* amorphous oxide with a metal composition of In:Ga:Zn = 2:1:3, nearest metal to an H on metal at interstitial H (charge -1): HSE06 on r2SCAN geometries (remark: such values missed their lab check; a learned potential made the glass; some sites include a lasting rearrangement of the glass; most sites probably have a lower form) magnitude of the ⁷¹Ga quadrupole coupling constant C_Q, averaged over 5 sites where the metal is Ga 14.9 MHz, minimum magnitude of C_Q(⁷¹Ga) over 5 such Ga sites 8.6 MHz, largest absolute ⁷¹Ga NQCC (C_Q) across 5 sites where that atom is Ga 26.6 MHz, standard deviation (1σ) of the magnitude of the ⁷¹Ga quadrupolar coupling constant C_Q over 5 sites where that atom is Ga 7.2 MHz
* a-InGaZnO4 model prepared by cooling at 3 K/ps, nearest metal to an H on metal at an O vacancy holding one H (charge -1; with two electrons trapped on metals): r²SCAN (remark: such values missed their lab check; a learned potential made the glass; most sites may ionize in a larger cell; some sites include a lasting rearrangement of the glass; most sites are probably less stable than at charge +1) magnitude of the ⁷¹Ga quadrupole coupling constant C_Q, averaged over 7 sites where the metal is Ga 22.8 MHz, minimum magnitude of C_Q(⁷¹Ga) over 7 such Ga sites 12.2 MHz, largest absolute ⁷¹Ga NQCC (C_Q) across 7 sites where that atom is Ga 31.0 MHz, standard deviation (1σ) of the magnitude of the ⁷¹Ga quadrupolar coupling constant C_Q over 7 sites where that atom is Ga 6.5 MHz